Computed values

Formula & Symmetry & Functional & Result \\
\hline
Rb2Hg2Bi & Immm & r²SCAN+rVV10 & interband ε2 at 3 eV 8.4; interband ε2 at 5 eV 2.6 \\
CGaScZr2 & P4/mmm & r2SCAN & interband ε2 at 0.5 eV 1.7; interband ε2 at 0.75 eV 3.6; interband ε2 at 1 eV 6.5; interband ε2 at 1.25 eV 9.9; interband ε2 at 1.5 eV 12; interband ε2 at 2 eV 18 \\
Cu2Y3Zn & P-3m1 & r2SCAN & interband ε2 at 0.5 eV 54; interband ε2 at 0.75 eV 44; interband ε2 at 1 eV 31; interband ε2 at 1.25 eV 16; interband ε2 at 1.5 eV 9.9; interband ε2 at 2 eV 9.7 \\
Mg2Rh5ZnP2 & P4/mbm & r2SCAN & interband ε2 at 3 eV 9.6; interband ε2 at 5 eV 7.9 \\
Ag3SnY2 & Fmmm & r2SCAN & interband ε2 at 3 eV 8.1; interband ε2 at 5 eV 7.4 \\
Ru3V & Pmm2 & r2SCAN & interband ε2 at 3 eV 30; interband ε2 at 5 eV 11 \\
ErZn2 & Imma & r2SCAN & interband ε2 at 0.5 eV 57; interband ε2 at 0.75 eV 59; interband ε2 at 1 eV 44; interband ε2 at 1.25 eV 24; interband ε2 at 1.5 eV 20; interband ε2 at 2 eV 12 \\
Cu2Ga3 & C2/c & r2SCAN & interband ε2 at 3 eV 12; interband ε2 at 5 eV 6.0 \\
NdCoGe & P4/nmm & r2SCAN & interband ε2 at 0.5 eV 43; interband ε2 at 0.75 eV 31; interband ε2 at 1 eV 28; interband ε2 at 1.25 eV 23; interband ε2 at 1.5 eV 17; interband ε2 at 2 eV 14 \\
SrCu3As2 & C2/m & r2SCAN & interband ε2 at 3 eV 12; interband ε2 at 5 eV 8.0 \\
TiTaRh2 & P4/mmm & r2SCAN & interband ε2 at 0.5 eV 35; interband ε2 at 0.75 eV 46; interband ε2 at 1 eV 54; interband ε2 at 1.25 eV 48; interband ε2 at 1.5 eV 31; interband ε2 at 2 eV 25 \\
Zn5Zr3 & Amm2 & r2SCAN & interband ε2 at 0.5 eV 34; interband ε2 at 0.75 eV 39; interband ε2 at 1 eV 45; interband ε2 at 1.25 eV 39; interband ε2 at 1.5 eV 29; interband ε2 at 2 eV 22 \\